Computed values

Pt2GaSb in P-6m2 was studied in r2SCAN, where its bulk modulus equals 152 GPa.